DFT results

When the reaction Pt(CH3)2(CO)2(a) → Pt(CH2)(CH3)(CO)2(a) + H(a) on PtSi(011), Si termination, b < a < c axis convention is calculated with harmonic transition-state theory on r²SCAN+rVV10//rev-vdW-DF2 (remark: the same calculation in rev-vdW-DF2 missed its lab check on barriers; the barrier may be too low, as DFT didn't follow the whole path; it probably has a faster way to split), the log10(kf/s⁻¹) at 200 °C is 6.5, the log10(kf/s⁻¹) at 300 °C is 7.5, the log10(kf/s⁻¹) at 400 °C is 8.2, the log₁₀(k_−1/s⁻¹), reverse step, per site with θ = 1 for each reacting adsorbate, T = 300 °C is -2.4 and the log10 of the fraction of gas-phase collisions with the surface that lead to reaction at 300 °C is 0.0. We ran harmonic transition-state theory on rev-vdW-DF2 on the reaction SiH2F2* → SiHF2* + H* on Si/Ti-terminated C54-TiSi2(131) (axes a < b < c) (remark: this method missed its lab check on barriers) and found that its log10(kf/s⁻¹) at 200 °C is 13.0, its log10(kf/s⁻¹) at 300 °C is 13.1, its log10(kf/s⁻¹) at 400 °C is 13.1, its log₁₀(k_−1/s⁻¹), reverse step, per site with θ = 1 for each reacting adsorbate, T = 300 °C is 8.8 and its log10 of the fraction of gas-phase collisions with the surface that lead to reaction at 300 °C is 0.0. When the dissociation of adsorbed Al(N(CH3)2)(Cp) into adsorbed Al(Cp) and N(CH3)2 fragments on the Al/Ni-terminated NiAl(110) surface is calculated with harmonic transition-state theory on rev-vdW-DF2 (remark: this method missed its lab check on barriers), the log10(kf/s⁻¹) at 200 °C is 5.7, the log10(kf/s⁻¹) at 300 °C is 7.0, the log10(kf/s⁻¹) at 400 °C is 7.9 and the log₁₀(k_−1/s⁻¹), reverse step, per site with θ = 1 for each reacting adsorbate, T = 300 °C is 10.0. We ran harmonic transition-state theory on optB88-vdW//rev-vdW-DF2 on *Mo(PF3) → *Mo + *PF3 on Mo(110) (remark: the same calculation in rev-vdW-DF2 missed its lab check on barriers; no saddle, as the path falls straight to the products) and found that its log10(kf/s⁻¹) at 200 °C is 10.2, its log10(kf/s⁻¹) at 300 °C is 10.6, its log10(kf/s⁻¹) at 400 °C is 10.9 and its log₁₀(k_−1/s⁻¹), reverse step, per site with θ = 1 for each reacting adsorbate, T = 300 °C is 12.5.